Simulation summary

Calculations on Si at the Σ7 (213̄0)[0001] STGB in hcp Ru (substitutional solute on the Ru site, 1.64 atoms nm⁻²) with r2SCAN (remark: the solute changed the boundary's structure) yield a shortest Si-Ru distance of 2.34 Å, a Bader charge of the Si solute of 0.61 e and an expansion normal to the boundary, relative to the clean one of -0.09 Å.
With r2SCAN, we obtain for Si on the Ru site at the Σ3 (111)[11̄0] symmetric tilt grain boundary of CsCl-type RuAl (boundary loaded with 1.62 solute atoms per nm²) a shortest Si-Ru distance of 2.33 Å, a shortest Si-Al distance of 2.54 Å, a Bader charge of the Si solute of -0.48 e and an expansion normal to the boundary, relative to the clean one of 0.00 Å.